compound & method & remark & result \\
\hline
N diffusion in bulk fcc Rh & RPBE & the same calculation in r2SCAN missed its lab check & activation energy including any defect formation 1.13 eV \\
Al diffusion in bulk Cu & RPBE & the same calculation in r2SCAN missed its lab check & activation energy including any defect formation 1.63 eV \\
gold self-diffusion along the Σ9 (221) symmetric grain boundary ([1$\bar{1}$0] tilt axis) in fcc gold & r²SCAN & this method missed its lab check & activation energy including any defect formation (along [1-10]) 0.67 eV; activation energy including any defect formation (along [11-4]) 0.77 eV; activation energy in the easiest direction minus the bulk's -0.27 eV \\
Ti diffusion in bulk hcp Ru & RPBE & the same calculation in r2SCAN missed its lab check & activation energy including any defect formation 4.73 eV \\